MACE-MPA-0 (machine-learned potential) gives orthorhombic Ru$_{4}$Ni$_{2}$Pd$_{3}$ [No. 71] a lowest Γ-point phonon frequency excluding acoustic modes (imaginary reported as negative) of 101.0 cm⁻¹.

PBEsol predicts that cubic NiAl$_{2}$ [No. 225] has a lowest Γ-point phonon frequency excluding acoustic modes (imaginary reported as negative) of 278.6 cm⁻¹.

SevenNet-l3i5 (machine-learned potential) predicts that monoclinic SrO$_{4}$ [No. 15] has a lowest Γ-point phonon frequency excluding acoustic modes (imaginary reported as negative) of 70.88 cm⁻¹.

HSE06 gives cubic USi$_{3}$ [No. 221] (+1% isotropic strain within the (001) plane) a lowest Γ-point phonon frequency excluding acoustic modes (imaginary reported as negative) of 183.2 cm⁻¹.

PBEsol predicts that RuCu5 [P4/mmm] has a lowest Γ-point phonon frequency excluding acoustic modes (imaginary reported as negative) of 86.56 cm⁻¹.

PET-OMat-S (machine-learned potential) predicts that Co3NiAl6 [Amm2] has a lowest Γ-point phonon frequency excluding acoustic modes (imaginary reported as negative) of 113.8 cm⁻¹.

MACE-MPA-0 (machine-learned potential) gives tetragonal Mn$_{4}$Fe$_{2}$PtNi$_{3}$ [No. 99] a lowest Γ-point phonon frequency excluding acoustic modes (imaginary reported as negative) of 73.36 cm⁻¹.

SevenNet-0 (machine-learned potential) predicts that tetragonal Cu$_{2}$ZnZrSe$_{4}$ [No. 121] has a lowest Γ-point phonon frequency excluding acoustic modes (imaginary reported as negative) of 28.78 cm⁻¹.

MACE-MPA-0 (machine-learned potential) gives rhombohedral Zr$_{5}$B$_{4}$ [No. 166] a lowest Γ-point phonon frequency excluding acoustic modes (imaginary reported as negative) of 61.91 cm⁻¹.

rVV10 gives C14H10 [P21] (at 6 GPa) (remark: doubtful: the cell isn't fully relaxed) a lowest Γ-point phonon frequency excluding acoustic modes (imaginary reported as negative) of 50.98 cm⁻¹.

GFN1-xTB (tight binding) predicts that tetragonal ordered Ga$_{0.2}$Al$_{0.8}$P [No. 119] has a lowest Γ-point phonon frequency excluding acoustic modes (imaginary reported as negative) of 79.87 cm⁻¹.

rVV10 gives C14H12N2S4 [P-1] a lowest Γ-point phonon frequency excluding acoustic modes (imaginary reported as negative) of 57.79 cm⁻¹.

PET-OMat-S (machine-learned potential) gives tetragonal Sc$_{2}$MnAgC [No. 123] (remark: not the ground state) a lowest Γ-point phonon frequency excluding acoustic modes (imaginary reported as negative) of 95.79 cm⁻¹.

MACE-MPA-0 (machine-learned potential) predicts that orthorhombic K$_{2}$UO$_{4}$ [No. 65] has a lowest Γ-point phonon frequency excluding acoustic modes (imaginary reported as negative) of 61.01 cm⁻¹.

PET-OMat-S (machine-learned potential) gives V2CuAl2Ga [I4/mmm] a lowest Γ-point phonon frequency excluding acoustic modes (imaginary reported as negative) of 89.98 cm⁻¹.

PBEsol+D3(BJ) gives tetragonal RbKCdO$_{2}$ [No. 107] a lowest Γ-point phonon frequency excluding acoustic modes (imaginary reported as negative) of 55.37 cm⁻¹.

MACE-MPA-0 (machine-learned potential) gives monoclinic ordered Mg$_{0.5}$Zn$_{0.25}$Cd$_{0.25}$Se$_{0.25}$Te$_{0.75}$ [No. 6] a lowest Γ-point phonon frequency excluding acoustic modes (imaginary reported as negative) of 33.19 cm⁻¹.

PET-OMat-S (machine-learned potential) gives orthorhombic LaZn$_{2}$In [No. 63] a lowest Γ-point phonon frequency excluding acoustic modes (imaginary reported as negative) of 64.49 cm⁻¹.

PET-OMat-S (machine-learned potential) predicts that Pt3Cu7 [Cm] has a lowest Γ-point phonon frequency excluding acoustic modes (imaginary reported as negative) of 52.81 cm⁻¹.

LDA predicts that a 2D slab of ZrSiTe has a lowest Γ-point phonon frequency excluding acoustic modes (imaginary reported as negative) of 66.97 cm⁻¹.

PBEsol gives hexagonal Co$_{6}$HfGe$_{4}$ [No. 187] a lowest Γ-point phonon frequency excluding acoustic modes (imaginary reported as negative) of 75.45 cm⁻¹.

HSE06 gives cubic LiScRhPt [No. 216] a lowest Γ-point phonon frequency excluding acoustic modes (imaginary reported as negative) of 140.6 cm⁻¹.

PBEsol gives K2CdSiSe4 [I-42m] a lowest Γ-point phonon frequency excluding acoustic modes (imaginary reported as negative) of 34.46 cm⁻¹, an average electronic part of the relative permittivity of 4.853 and a n$_{avg}$ (long-wavelength limit, mean over directions) of 2.203.

PET-MAD-S 1.6 (machine-learned potential) predicts that trigonal Zr$_{3}$TaAl$_{2}$C$_{2}$ [No. 164] has a lowest Γ-point phonon frequency excluding acoustic modes (imaginary reported as negative) of 41.60 cm⁻¹.